Calculated properties

With HSE06, we obtain for V(N) in wurtzite gallium nitride (space group P6_3mc) (charge 0, spin 1/2, about Cs symmetry, nucleus: Ga with 3 N at 1.94 to 2.00 Å, 2.96 Å from the atom with the most spin) a CQ(⁶⁹Ga) of 24.6 MHz, an EFG asymmetry (Vxx − Vyy)/Vzz of 0.61, a ∫(ρ↑ − ρ↓) dV over the atom's Voronoi cell of 0.129 electrons, a spin-up minus spin-down s occupation in the atom's PAW sphere of 0.033 electrons, a p-projected spin magnetization within the atom's PAW sphere of 0.039 electrons and an integrated d spin density inside the atomic PAW sphere of 0.007 electrons. With r²SCAN on HSE06 geometries, we obtain for W(Ga) in monoclinic gallium oxide (charge +2, spin 1/2, on the Ga site with 6 O at a mean 2.00 Å, about Cs symmetry, nucleus: Ga with 4 O at 1.81 to 1.93 Å, 3.4 Å from the atom with the most spin) a CQ(⁶⁹Ga) of 31.8 MHz and a ∫(ρ↑ − ρ↓) dV over the atom's Voronoi cell of 0.001 electrons. Calculations on V(Zn)-Mg(Zn) in IGZO (InGaZnO4) (space group P2/m) (Ga and Zn ordered in rows, charge -1, spin 1/2, about C1 symmetry, nucleus: Ga with 5 O at 1.87 to 2.15 Å, 1.89 Å from the atom with the most spin) with DD-PBE0 on HSE06 geometries (remark: this charge is never the stable one) yield a CQ(⁶⁹Ga) of -11.6 MHz and a ∫(ρ↑ − ρ↓) dV over the atom's Voronoi cell of -0.009 electrons.